Calculated properties

crystal	space group	case	method	remark	result	measured
Fe3GaSi2	P212121	-	r²SCAN	-	incompressibility 173 GPa	-
GeHgSe	P2_1/m	(001) surface	r2SCAN+rVV10	-	surface energy per unit area 0.33 J m⁻²	-
AsPdS	P2_13	-	r²SCAN	-	mass per unit volume 6.59 g/cm3; ΔE vs. competing phases -50 meV atom⁻¹; cohesion energy 3.72 eV per atom; Fermi-level density of states 0.48 per eV per atom	-
NbO2	P21/c	-	r²SCAN	-	heat of formation -2.79 eV per atom	NbO2 (I41/a): formation enthalpy -812 kJ/mol, or -2.81 eV/atom (298 K)
NiAs-type AsTi	-	-	r2SCAN+rVV10	-	G-modulus 74 GPa; modulus of elasticity 186 GPa	-
ClKO2	Cmcm	-	HSE	-	computed E_gap 3.97 eV	-
InPd7	Fm-3m	(111) surface	r²SCAN	-	molecular H2S adsorption energy (DFT, r2SCAN) -0.80 eV	-
O6PdPt2Zn	Cmmm	-	r²SCAN	-	mean atomic volume 11.2 Å³/atom	-
Ba5Nb4O15	P-3m1	(01-13) surface	r²SCAN	-	surface energy per unit area 0.85 J m⁻²	-
Cu2MgSnTe4	I-42m	(001) surface	band alignment (HSE06, as a correction to r2SCAN+rVV10)	-	height of the HSE06 conduction band edge above the water reduction level at pH 7 -0.15 eV; VBM offset below the O₂/H₂O redox level at pH 7 (HSE06) -0.14 eV; min(HER margin, OER margin) at pH = 7 (HSE06, most stable surface) -0.15 eV	-
As2Te3O11	P-1	-	HSE	-	computed min. direct gap 4.68 eV	-
Ag2HgGeTeSe3	Cm	-	r2SCAN+rVV10	-	heat of formation -0.18 eV per atom	-
O7Ta2Th	C2/m	(20-1) surface	r²SCAN	-	surface energy per unit area 0.93 J m⁻²	-
BaCa7Mg4O12	P3m1	(02-21) surface	r²SCAN	-	surface energy per unit area 0.96 J m⁻²	-
CaGa4O7	C2/c	-	r²SCAN	without LO-TO splitting	highest-frequency Γ mode without LO–TO splitting 805 1/cm	-
Al5Au7La	Imm2	-	r²SCAN	-	heat of formation -0.52 eV per atom	-
half-Heusler IrMnSb	-	-	r²SCAN	-	ΔE for the lowest-energy site swap of two unlike atoms 1.56 eV	-
GeIr2Y2	Immm	-	r²SCAN	-	net magnetic moment μ 0.00 μ_B/atom	-
Ag2Se2Sr	P-3m1	-	r2SCAN+rVV10	-	incompressibility 56 GPa	-
Sr11LaFe6Mo6O36	P1	interstitial S	r2SCAN+U	with one O atom pushed out of its site	binding energy of a single interstitial S atom -3.49 eV; ΔV_rel(S_i) 22.1 Å^3	-
InS	I4/mmm	interstitial Fe	the study of a defect in HSE06 (with r2SCAN's lattice and size correction)	-	HSE06 trap depth of the deepest defect level, relative to the nearest band edge 0.13 eV	-
Cd5SSe4	P3m1	-	HSE	-	computed min. direct gap 1.54 eV; bandgap calculated with spin–orbit coupling (SOC) 1.41 eV	-
Er2NiCu	Amm2	-	r²SCAN	-	G-modulus 28 GPa; modulus of elasticity 75 GPa	-
NiVO4	Cmcm	-	r²SCAN	-	mass per unit volume 4.38 g/cm3	-
La8O32V7W	P1	(100) surface	r²SCAN	may be polar	surface energy per unit area 0.55 J m⁻²	-
Al2O5Sn	C2/c	-	r2SCAN+rVV10	-	mass per unit volume 5.28 g/cm3; ΔE vs. competing phases 63 meV atom⁻¹; cohesion energy 5.93 eV per atom	-
Ti3FeAs2	Pmc21	-	r²SCAN	-	incompressibility 147 GPa	-
Si19Te8	R3c	-	HSE	-	computed E_gap 1.41 eV	-
Fe3O14SbSi2Sr3	P321	-	HSE	-	computed E_gap 4.08 eV	-
TiTa6W5	Immm	(001) surface	r²SCAN	on the TiTa2W side of (001), C next to Ta, Ti and W, O to Ta and Ti	CO2 dissociated-state energy with the fragments next to each other (r2SCAN meta-GGA) -5.48 eV	-
Ag2BGaSe4	I-4	-	DD-RSH-CAM with spin-orbit coupling	-	computed energy by which the lowest direct gap exceeds the band gap with the DD-RSH-CAM functional 0.00 eV	-
HfN2Ta	P4/mmm	(100) surface	r2SCAN+rVV10	-	workfunction 2.84 eV	-